Calculated properties

[PBE0-D3(BJ)//ωB97X-D3(BJ)] Br-loss channel forming CrBr⁻ in DEA to gaseous CrBr2 (remark: not checked against measurements; a ground state's spin is unsure): thermodynamic energy threshold E_thr at 0 K = 1.90 eV
[r²SCAN-D4//ωB97X-D3(BJ)] gas-phase ion-pair formation e⁻ + TiMeCl3 → TiCl3⁻ + CH3⁺ + e⁻ (remark: not checked against measurements): thermodynamic energy threshold E_thr at 0 K = 10.61 eV
[B2GP-PLYP-D3(BJ)//ωB97X-D3(BJ)] reaction RhF(CO)3(g) + e⁻ → RhF(CO)2⁻(g) + CO(g) (remark: not checked against measurements): thermodynamic energy threshold E_thr at 0 K = -0.93 eV
[ωB97M-V//ωB97X-D3(BJ)] gas-phase dissociative ionization e⁻ + HiPr-fmd → (CH3)2CHNHCHNC(CH3)2 + H⁺ + 2 e⁻, parent molecule: N,N'-diisopropylformamidine: thermodynamic energy threshold E_thr at 0 K = 17.05 eV
[ωB97M-V//ωB97X-D3(BJ)] the gas-phase dissociative ionization e⁻ + TiCl(OH)3 → Ti(OH)3⁺ + Cl + 2 e⁻ (remark: not checked against measurements): thermodynamic energy threshold E_thr at 0 K = 11.53 eV
[PBE0-D3(BJ)//ωB97X-D3(BJ)] the gas-phase dissociative electron attachment e⁻ + Me2NNH2 → (CH3)2NNH + H⁻, parent molecule: 1,1-dimethylhydrazine (remark: not checked against measurements): thermodynamic energy threshold E_thr at 0 K = 2.63 eV
[ωB97M-V//ωB97X-D3(BJ)] gas-phase DEA reaction CH2 + e⁻ → CH + H⁻ (remark: not checked against measurements): thermodynamic energy threshold E_thr at 0 K = 3.53 eV
[r²SCAN-D4//ωB97X-D3(BJ)] the gas-phase dissociative electron attachment e⁻ + InH(NH2) → InH + NH2⁻ (remark: not checked against measurements): thermodynamic energy threshold E_thr at 0 K = 1.17 eV